First-principles data

Neutral Siᵢ in CoNi₃Si₈ [Cmmm] (24-atom supercell) was studied in r2SCAN, where its electronic density of states near the Fermi level (within about 0.4 eV) equals 0.268 states/eV per atom.
TiAg₃Zn₁₂ [P4/mmm] was studied in HSE06, where its electronic density of states near the Fermi level (within about 0.4 eV) equals 0.246 states/eV per atom.
Within MACE-MPA-0 (machine-learned potential), neutral Ti_Ta (3-fold site) in Ti₃Ta₃C₄Si₂ [P3̄m1] (pure-element reservoirs, 48-atom supercell) is found to have a formation energy E_f of -0.66 eV.
V substituting for Ta (site 1 of 2) in MnTa2S4Se2 [P3m1] (1 in 8) was studied in PBEsol (remark: not the ground state), where its electronic density of states near the Fermi level (within about 0.4 eV) equals 0.585 states/eV per atom, its spin polarization around the Fermi energy equals -5.11 %, its total spin magnetic moment of the cell equals 11.81 μ_B and its maximum local spin moment equals 3.058 μ_B.
A (110) slab of HfCu₂In (thickness: approx. 9 Å) was studied in PBEsol, where its electronic density of states near the Fermi level (within about 0.2 eV) equals 0.465 states/eV per atom.
Within rev-vdW-DF2, a 2D sheet of Ge₂BiSb₃Te₈ [Pm] (2 layers thick) (remark: doubtful) is found to have a workfunction of 5.35 eV.
ordered HgS₀.₄Te₀.₆ [F222] was studied in r2SCAN, where its cell length a equals 6.336 Å, its unit-cell edge length b equals 6.340 Å and its c-axis length equals 31.38 Å.
Within TASK, Sn_Ga (site 2 of 8) in ordered GaSe₀.₆₂₅S₀.₃₇₅ [P3m1] (1/24 substitution) (remark: doubtful) is found to have a total spin magnetic moment of the cell of 1 μ_B.
Within PBEsol, Ru7Ni3 [P-6m2] is found to have a cell length a of 2.661 Å and a c-axis length of 20.57 Å.
Within SevenNet-l3i5 (machine-learned potential), a (101̄1)-oriented surface of SrAl₂Ge₂O₈ [P3̄] (11.9 Å slab) is found to have a γ_surf of 1.01 J/m2.
Neutral Vac_Sn (next to 4 Ge) in ordered Sn₀.₂₅Ge₀.₇₅ [C2/m] (32-atom supercell) was studied in r2SCAN, where its average outward movement of the atoms coordinating the defect site equals -0.327 Å and its largest displacement magnitude among host-lattice atoms equals 0.407 Å.
Within r2SCAN, ordered GeSe₀.₂₅Te₀.₇₅ [Pm] is found to have a cell length a of 4.369 Å, a unit-cell edge length b of 8.236 Å and a c-axis length of 6.025 Å.